DFT results

In2 La3, (010)-cut slab, ca. 7 Å thick, outermost indium exchanged for lead by PBEsol → calculated E_gap 0.00 eV
ordered Mg0.25Cd0.75S0.75Te0.25 (space group Cm, no. 8), antimony atom occupying a tellurium lattice site (Sb_Te) (next to 3 Cd and 1 Mg), 1/4 substitution by r2SCAN (remark: doubtful) → total spin moment ms of the cell 0.333 Bohr magnetons, maximum atom-resolved spin moment 0.105 Bohr magnetons
Pd1 Sb1 V6 (space group Pm-3, no. 200), gold atom occupying a palladium lattice site (Au_Pd), 1/4 substitution by PBEsol → a-axis length 4.826 Å, mean dopant–neighbour distance over the 12 closest atoms 2.707 Å, volumetric strain based on volume per atom 0.390 %
Bi2 Rh3 S2 (space group I213, no. 199) by r²SCAN+SOC → mean density of states in a window of roughly ±0.4 eV centred on EF 0.545 states/eV per atom
Cu6 La2 P3 (space group P-62m, no. 189), (10-10) surface, 12.4-Å-thick slab by r²SCAN+SOC → work function φ 2.68 eV
ZrCuGe (space group I4/mmm) by r2SCAN → mean density of states in a window of roughly ±0.4 eV centred on EF 0.314 states/eV per atom
N1 Sc2 (space group P63mc, no. 186), (11-20) surface, 9.6-Å-thick slab by r²SCAN+D3(BJ) → work function φ 3.12 eV
ordered Ta0.8Nb0.2Ir (space group P4/mmm, no. 123) by PET-OMat-S (machine-learned potential) → B0 257 GPa
K1 S1 (space group P-62m, no. 189) by TPSS → direction-averaged hole mass mh (harmonic mean) 1.965 mₑ
Co2 Fe1 (space group P-3m1, no. 164), (10-10) surface, 10.2-Å-thick slab by LDA → calculated E_gap 0.00 eV
Ca2 Cu4 La1 Si4 (space group Immm, no. 71), neutral copper vacancy (V_Cu) (4-fold site), supercell size: 33 atoms, reference: pure elements by r²SCAN+SOC (remark: doubtful: it includes the strain energy of another functional's geometry) → formation energy E_f 1.22 eV
Ca3 Cl1 I2 P1 (space group P4/mmm, no. 123) by PBEsol+D3(BJ) → elastic constant C33 96.73 GPa, elastic constant C44 14.80 GPa, Γ-point frequency of the computational cell's topmost phonon branch 259.9 cm⁻¹, VRH Poisson's ratio 0.241, longitudinal wave speed cL in a polycrystal 4.561 km s⁻¹, S-wave velocity of the polycrystalline material 2.664 km s⁻¹
Mg2 Rh1 Sr1 (space group R3m, no. 160), (11-20) surface, 4.6-Å-thick slab by PBEsol+DMFT → maximum dynamically screened moment of a d shell in the paramagnetic state 0.010 Bohr magnetons, largest instantaneous d-shell magnetic moment 0.778 Bohr magnetons, quasiparticle mass enhancement 1/Z 1.009
Ga1 Se1 Zr1 (space group P4/nmm, no. 129), (100) surface, 5.5-Å-thick slab by HISS → work function φ 3.97 eV
As1 Br1 Hg3 S4 (space group P63mc, no. 186), bismuth atom occupying a mercury lattice site (Bi_Hg), 1/12 substitution by HSE06 (remark: doubtful: it includes the strain energy of another functional's geometry) → ΔE_sub 1.60 eV
Y2Cu4GaAl3 (space group P-4m2), Si substituting for Ga, 1 in 4 by r2SCAN → mean density of states in a window of roughly ±0.4 eV centred on EF 0.435 states/eV per atom
FeB-type YCu (space group Pnma, no. 62), neutral interstitial copper (Cu_i), supercell size: 32 atoms by r²SCAN+rVV10 → mean density of states in a window of roughly ±0.4 eV centred on EF 0.690 states/eV per atom
Ge1 Pt1 Sr1 (space group P213, no. 198) by r²SCAN+D3(BJ)+SOC → mean density of states in a window of roughly ±0.4 eV centred on EF 0.241 states/eV per atom
In1 La1 O1 (space group P4/nmm, no. 129), (100) surface, 4.0-Å-thick slab by HSE06 (remark: doubtful) → work function φ 2.74 eV
Hf6Al2N (space group Fm-3m), neutral H interstitial, 36-atom cell, from the pure elements by MACE-MPA-0 (machine-learned potential) → formation energy E_f -0.30 eV
Ta4NbW (space group P4/mmm), (110) surface, 9.2 Å film by r2SCAN (remark: doubtful) → mean density of states in a window of roughly ±0.2 eV centred on EF 1.006 states/eV per atom
Ir2 La4 Rh1 (space group C2/m, no. 12), (110) surface, 12.2-Å-thick slab by PBEsol → calculated E_gap 0.00 eV
B1 In1 P2 (space group P3m1, no. 156), gallium atom occupying an indium lattice site (Ga_In) (site 1 of 2), 1/8 substitution by r2SCAN → a-axis length 3.625 Å, c-axis length 12.54 Å, mean dopant–neighbour distance over the 4 closest atoms 2.283 Å, volumetric strain based on volume per atom -1.869 %
MnWO4 (space group Cmcm), neutral Mn vacancy, 36-atom cell, from the pure elements by PBEsol (remark: not the ground state) → formation energy E_f 1.24 eV
ordered Cd0.75Zn0.25Se0.75Te0.25 (space group Pmm2, no. 25), neutral selenium vacancy (V_Se) (site 1 of 3), supercell size: 32 atoms, reference: pure elements by HSE06 (remark: doubtful: it includes the strain energy of another functional's geometry) → formation energy E_f 3.15 eV
As1 Hf2 Ni1 (space group P21/m, no. 11) by PBEsol → cell volume per atom 16.7 A^3/atom
ε-Ti2N (space group P42/mnm, no. 136), (001) surface, 7.5-Å-thick slab by r2SCAN → surface formation energy 2.91 J/m^2
As4 Bi1 La5 (space group I4/mmm, no. 139), (110) surface, 6.2-Å-thick slab by r2SCAN → EA 3.50 eV
F1 O1 Pu1 (space group P4/nmm, no. 129), (100) surface, 3.9-Å-thick slab by r2SCAN → EA 2.29 eV
Al1 Ir1 U1 (space group P-62m, no. 189) by MACE-MPA-0 (machine-learned potential) → cell volume per atom 18.6 A^3/atom
Rh3Ni5 (space group I-4m2), neutral Rh vacancy (next to 10 Ni and 2 Rh), 32-atom cell, Rh-rich by PBEsol → formation energy E_f 1.74 eV
Cu1 Mo4 Nb5 (space group P4/mmm, no. 123) by r2SCAN → cell volume per atom 16.4 A^3/atom